Simulation summary

## zinc-blende boron arsenide, Ni replacing B (Ni_B), charge -1, 2 unpaired electrons, no free-carrier scattering, 1e20 defects/cm³
r2SCAN + T-matrix and Boltzmann transport results
remark: this method missed its lab check on dopants that give free carriers; leaves out scattering by the defect's spin or reorientation
loss of lattice thermal conductivity (LTC) at 300 K: 94 %
defect-induced thermal resistivity at 300 K: 10 m K/kW

## 3C-SiC (space group F-43m), Be on C's site, neutral, 2 unpaired electrons, 1e20 defects/cm³
HSE06 (partly with r2SCAN force constants) + T-matrix and Boltzmann transport results
remark: the same calculation in r2SCAN missed its lab check; leaves out scattering by the defect's spin or reorientation; may not be converged in the phonon mesh; from a small supercell, whose images affect the defect strongly
loss of lattice thermal conductivity (LTC) at 300 K: 67 %
defect-induced thermal resistivity at 300 K: 3.8 m K/kW

## C (space group Fd-3m), interstitial Na, charge +1, no free-carrier scattering, 1e20 defects/cm³
PBEsol (partly with r2SCAN force constants) + T-matrix and Boltzmann transport results
remark: the same calculation in r2SCAN missed its lab check on dopants that give free carriers; from a small supercell, whose images affect the defect strongly
loss of lattice thermal conductivity (LTC) at 300 K: 75 %
defect-induced thermal resistivity at 300 K: 1.3 m K/kW

## β-Si3N4 (space group P63/m), As on Si's site, charge -1, As relaxed off the site, like an interstitial beside a vacancy, no free-carrier scattering, 1e20 defects/cm³, averaged over directions
HSE06 (partly with r2SCAN force constants) + T-matrix and Boltzmann transport results
remark: the same calculation in r2SCAN missed its lab check on dopants that give free carriers; the defect's scattering is probably a little low; may not be converged in the phonon mesh; this method makes the pure crystal's conductivity far too high; a defect's relative effect may be much too large
loss of lattice thermal conductivity (LTC) at 300 K: 60 %

## monoclinic hafnium oxide (space group P21/c), vacant O lattice site, threefold O site, neutral, 1e20 defects/cm³, averaged over directions
HSE06 (partly with r2SCAN force constants) + T-matrix and Boltzmann transport results
remark: the same calculation in r2SCAN missed its lab check; the host's anharmonic force constants fit less well than usual; a lower structure may have been missed; this charge state may not be the stable one
loss of lattice thermal conductivity (LTC) at 300 K: 12 %
defect-induced thermal resistivity at 300 K: 10 m K/kW

## α-alumina (space group R-3c), P replacing Al (P_Al), neutral, 1e20 defects/cm³, averaged over directions
r2SCAN + T-matrix and Boltzmann transport results
remark: this method missed its lab check
loss of lattice thermal conductivity (LTC) at 300 K: 20 %
defect-induced thermal resistivity at 300 K: 6.3 m K/kW

## zinc-blende AlP (space group F-43m), O on P's site, charge -1, O relaxed off the site, no free-carrier scattering, 1e20 defects/cm³
r2SCAN + T-matrix and Boltzmann transport results
remark: this method missed its lab check on dopants that give free carriers; the defect's scattering is probably a little low
loss of lattice thermal conductivity (LTC) at 300 K: 53 %
defect-induced thermal resistivity at 300 K: 11 m K/kW

## ZnInGaO4 (space group R3m), W on In's site, ordered model, charge +3, no free-carrier scattering, 1e20 defects/cm³, averaged over directions
HSE06 (partly with r2SCAN force constants) + T-matrix and Boltzmann transport results
remark: the same calculation in r2SCAN missed its lab check on dopants that give free carriers; the defect's scattering is probably a little low; the change in the bonds probably reaches beyond the atoms calculated; the real, disordered material conducts heat much less well; probably a little high, from the phonon mesh
loss of lattice thermal conductivity (LTC) at 300 K: 38 %
defect-induced thermal resistivity at 300 K: 24 m K/kW

## zinc-blende boron phosphide, Sb replacing P (Sb_P), neutral, 1e20 defects/cm³
PBEsol (partly with r2SCAN force constants) + T-matrix and Boltzmann transport results
remark: the same calculation in r2SCAN missed its lab check
loss of lattice thermal conductivity (LTC) at 300 K: 69 %
defect-induced thermal resistivity at 300 K: 4.5 m K/kW

## β-Ga2O3 (space group C2/m), P on O's site, threefold (two tetrahedral Ga neighbors) O site, charge -1, P relaxed off the site, no free-carrier scattering, 1e20 defects/cm³, averaged over directions
r2SCAN + T-matrix and Boltzmann transport results
remark: this method missed its lab check on dopants that give free carriers; the defect's scattering is probably a little low; probably a little high, from the phonon mesh
loss of lattice thermal conductivity (LTC) at 300 K: 24 %
defect-induced thermal resistivity at 300 K: 17 m K/kW

## GaAs (gallium arsenide), Cl replacing As (Cl_As), neutral, Cl relaxed off the site, 1e20 defects/cm³
HSE06 (partly with r2SCAN force constants) + T-matrix and Boltzmann transport results
remark: the same calculation in r2SCAN missed its lab check; rough, as an atom is too loosely held to be harmonic
loss of lattice thermal conductivity (LTC) at 300 K: 71 %
defect-induced thermal resistivity at 300 K: 53 m K/kW

## rutile tin dioxide, Ta replacing Sn (Ta_Sn), charge +1, no free-carrier scattering, 1e20 defects/cm³, averaged over directions
r2SCAN + T-matrix and Boltzmann transport results
remark: this method missed its lab check on dopants that give free carriers; the defect's scattering is probably a little low
loss of lattice thermal conductivity (LTC) at 300 K: 21 %
defect-induced thermal resistivity at 300 K: 5.7 m K/kW

## InAs (indium arsenide), F interstitial (F_i), charge -1, no free-carrier scattering, 1e20 defects/cm³
r2SCAN + T-matrix and Boltzmann transport results
remark: this method missed its lab check on dopants that give free carriers; the defect's scattering is probably a little low; the host's gap nearly or wholly closes in this functional
loss of lattice thermal conductivity (LTC) at 300 K: 31 %
defect-induced thermal resistivity at 300 K: 18 m K/kW

## Si (silicon), vacant Si lattice site, charge +2, no free-carrier scattering, 1e20 defects/cm³
PBEsol (partly with r2SCAN force constants) + T-matrix and Boltzmann transport results
remark: the same calculation in r2SCAN missed its lab check on dopants that give free carriers; the change in the bonds probably reaches beyond the atoms calculated; from a small supercell, whose images affect the defect strongly; a lower structure may have been missed; this charge state may not be the stable one; rough, as an atom is too loosely held to be harmonic; sensitive to a small gap between the defect's levels
loss of lattice thermal conductivity (LTC) at 300 K: 71 %
defect-induced thermal resistivity at 300 K: 19 m K/kW

## c-boron nitride, Ru replacing B (Ru_B), charge +1, no free-carrier scattering, 1e20 defects/cm³
HSE06 (partly with r2SCAN force constants) + T-matrix and Boltzmann transport results
remark: the same calculation in r2SCAN missed its lab check on dopants that give free carriers; the defect's scattering is probably a little low; from a small supercell, whose images affect the defect strongly
loss of lattice thermal conductivity (LTC) at 300 K: 60 %
defect-induced thermal resistivity at 300 K: 1.6 m K/kW

## MgO (magnesium oxide), Rh replacing Mg (Rh_Mg), charge +1, no free-carrier scattering, 1e20 defects/cm³
r2SCAN + T-matrix and Boltzmann transport results
remark: this method missed its lab check on dopants that give free carriers; the defect's scattering is probably a little low
loss of lattice thermal conductivity (LTC) at 300 K: 22 %
defect-induced thermal resistivity at 300 K: 5.4 m K/kW

## AlN (aluminum nitride), W interstitial (W_i), neutral, 1e20 defects/cm³, averaged over directions
r2SCAN + T-matrix and Boltzmann transport results
remark: this method missed its lab check
loss of lattice thermal conductivity (LTC) at 300 K: 77 %
defect-induced thermal resistivity at 300 K: 9.5 m K/kW

## GaP (gallium phosphide), W replacing Ga (W_Ga), charge +1, 2 unpaired electrons, no free-carrier scattering, 1e20 defects/cm³
r2SCAN + T-matrix and Boltzmann transport results
remark: this method missed its lab check on dopants that give free carriers; the defect's scattering is probably a little low; leaves out scattering by the defect's spin or reorientation
loss of lattice thermal conductivity (LTC) at 300 K: 65 %
defect-induced thermal resistivity at 300 K: 18 m K/kW

## bixbyite In2O3 (space group Ia-3), interstitial F, charge -1, no free-carrier scattering, 1e20 defects/cm³
HSE06 (partly with r2SCAN force constants) + T-matrix and Boltzmann transport results
remark: the same calculation in r2SCAN missed its lab check on dopants that give free carriers; the defect's scattering is probably a little low
loss of lattice thermal conductivity (LTC) at 300 K: 5.9 %
defect-induced thermal resistivity at 300 K: 4.9 m K/kW

## InP (indium phosphide), Be replacing In (Be_In), charge -1, no free-carrier scattering, 1e20 defects/cm³
PBEsol (partly with r2SCAN force constants) + T-matrix and Boltzmann transport results
remark: the same calculation in r2SCAN missed its lab check on dopants that give free carriers; the defect's scattering is probably a little low
loss of lattice thermal conductivity (LTC) at 300 K: 50 %
defect-induced thermal resistivity at 300 K: 20 m K/kW

## rutile germanium dioxide (space group P42/mnm), Ga replacing Ge (Ga_Ge), charge -1, no free-carrier scattering, 1e20 defects/cm³, averaged over directions
r2SCAN + T-matrix and Boltzmann transport results
remark: this method missed its lab check on dopants that give free carriers; the defect's scattering is probably a little low
loss of lattice thermal conductivity (LTC) at 300 K: 3.7 %
defect-induced thermal resistivity at 300 K: 0.71 m K/kW

## ZnO (zinc oxide), Hf replacing Zn (Hf_Zn), charge +2, no free-carrier scattering, 1e20 defects/cm³, averaged over directions
PBEsol (partly with r2SCAN force constants) + T-matrix and Boltzmann transport results
remark: the same calculation in r2SCAN missed its lab check on dopants that give free carriers; the defect's scattering is probably a little low; the change in the bonds probably reaches beyond the atoms calculated
loss of lattice thermal conductivity (LTC) at 300 K: 47 %
defect-induced thermal resistivity at 300 K: 19 m K/kW

## AlSb (aluminum antimonide), vacant Sb lattice site, charge +3, no free-carrier scattering, 1e20 defects/cm³
HSE06 (partly with r2SCAN force constants) + T-matrix and Boltzmann transport results
remark: the same calculation in r2SCAN missed its lab check on dopants that give free carriers; the defect's scattering is probably a little low; a lower structure may have been missed; this charge state may not be the stable one
loss of lattice thermal conductivity (LTC) at 300 K: 80 %
defect-induced thermal resistivity at 300 K: 58 m K/kW

## AlAs (aluminum arsenide), C replacing As (C_As), charge -1, no free-carrier scattering, 1e20 defects/cm³
HSE06 (partly with r2SCAN force constants) + T-matrix and Boltzmann transport results
remark: the same calculation in r2SCAN missed its lab check on dopants that give free carriers; the defect's scattering is probably a little low
loss of lattice thermal conductivity (LTC) at 300 K: 53 %
defect-induced thermal resistivity at 300 K: 11 m K/kW